Computed values

unsupported 8-cation-layer ZrO$_2$ (210) slab cleaved from the antipolar Pbca phase, top and bottom surfaces each with 3 H$_2$O added per 74 Å², Miller indices of the 10.1 × 5.3 × 5.1 Å cell | r2SCAN+rVV10 (remark: not checked against measurements) | mean bond length of O bound to 3 cations (at the surface): 2.11 Å | mean Bader charge of O bound to 3 cations (at the surface): -1.32 e | mean bond length of OH bound to 1 cation (at the surface): 1.99 Å | mean Bader charge of OH bound to 1 cation (at the surface): -0.67 e | mean bond length of OH bound to 2 cations (at the surface): 2.20 Å | mean Bader charge of OH bound to 2 cations (at the surface): -0.70 e
free-standing (101)-cut membrane of rutile-structured GeO$_2$ (P42/mnm) comprising 6 cationic layers, 2×1 cell of 46 Å² with 2 (O → 2 F) exchanges per face | r2SCAN+rVV10 (remark: not checked against measurements) | mean bond length of O bound to 3 cations (at the surface): 1.91 Å | mean Bader charge of O bound to 3 cations (at the surface): -1.28 e